DFT results

| Crystal | Symmetry | Case | Method | Remark | Result |
|---|---|---|---|---|---|
| PtTe₅ | Cmmm | Pd_Pt, 1 of 6 replaced | GGA-PBEsol | - | density of states within about 0.4 eV of the Fermi level 0.354 states/eV per atom |
| BaCaAuO₂Cl | P2/m | - | GGA-PBEsol | - | static dielectric constant 11.2 |
| Sn₄GeS₅Se₅ | Cm | nanosheet, 2L | HSE06+D3 | doubtful | electron affinity 5.54 eV |
| AgCuSn | F-43m | (110) surface, 4.3 Å film | HSE12s | - | density of states within about 0.2 eV of the Fermi level 0.549 states/eV per atom |
| Rb2GeAs2 | Ibam | - | GW (G0W0 from r2SCAN) | - | calculated widest gap near the Fermi level 1.843 eV; calculated gap between filled and empty levels 1.843 eV |
| Rb₂HOCl | P2₁/m | - | r2SCAN+rVV10 | - | electron effective mass 0.44 m_e |
| Zr₂Zn₃ (100) | Fdd2 | d_slab = 4.6 Å | HSE12s | - | work function 4.10 eV |
| KGaCr₂O₈ | C2/m | v_Cr[0], 36-atom supercell | GW (G0W0 from r2SCAN) | - | calculated widest gap near the Fermi level 4.118 eV; calculated gap between filled and empty levels 4.118 eV |
| Ti2NbC2N | I4mm | - | r²SCAN | - | formation energy -1.23 eV/atom |
| TaMo₃S₄Te₄ | Pm | I_Te (site 3 of 4), 1 of 8 replaced | rev-vdW-DF2 | - | density of states within about 0.4 eV of the Fermi level 0.248 states/eV per atom |
| magnetite (ferrosoferric oxide) | - | Si_O, 6.25% Si doping | r2SCAN+rVV10 | doubtful: the run may have ended in a false, metastable or unconverged electronic or spin state | density of states within about 0.4 eV of the Fermi level 0.512 states/eV per atom; spin polarisation near the Fermi level -73.63 %; net spin moment of the cell 52 μB; largest spin moment on one atom 3.933 μB |
| Nb₃CrAl₂C₂ | P3m1 | - | HSE | doubtful: it includes the strain energy of another functional's geometry | formation energy -0.38 eV/atom |
| germanium(II) sulfide | R3m | P_S, 1 of 16 replaced | r²SCAN | doubtful: it includes the strain energy of another functional's geometry | substitution energy 0.84 eV |
| CuMnTe₂ | P-4m2 | Mn_Te[0], 32-atom supercell | r²SCAN | - | mean outward shift of the defect site's first shell of neighbours -0.898 Å; largest shift of a host atom 1.282 Å |
| SrAl | R-3m | - | HSE03 | - | density of states within about 0.2 eV of the Fermi level 0.464 states/eV per atom; mean Fermi velocity 3.636 10⁵ m/s |
| TaPt₂SSe₅ | Cm | v_Pt[0] (next to 1 S and 5 Se), 36-atom supercell | r2SCAN+D3(BJ) | - | density of states within about 0.4 eV of the Fermi level 0.261 states/eV per atom |